1. Cd2SnO4 in C2/m: SCAN+rVV10 (remark: doubtful: it includes the strain energy of another functional's geometry) energy per atom referenced to the Pbam structure 92.48 meV per atom